Computed values

Calculations on Hf3ZrS3Se5 [P3m1] (+1.2% biaxial strain in the (0001) plane) with PET-OMAD-S+D3(BJ) (machine-learned potential) yield an E_strain of 2.563 meV/atom and a mean in-plane stress σ∥ (positive = tensile) of 1.565 GPa.